First-principles data

Task: estimate the r2SCAN result for BiSc2RuO8 (Cmmm).
Answer: vibrational free energy (50 K) 66 meV/atom, vibrational free energy (100 K) 65 meV/atom, vibrational free energy (200 K) 57 meV/atom, vibrational free energy (298 K) 42 meV/atom, vibrational free energy (600 K) -41 meV/atom and vibrational free energy (1000 K) -207 meV/atom

Task: estimate the r2SCAN result for Gd₆BiO₁₂ (R3̄).
Answer: vibrational free energy (50 K) 53 meV/atom, vibrational free energy (100 K) 51 meV/atom, vibrational free energy (200 K) 39 meV/atom, vibrational free energy (298 K) 19 meV/atom, vibrational free energy (600 K) -82 meV/atom and vibrational free energy (1000 K) -273 meV/atom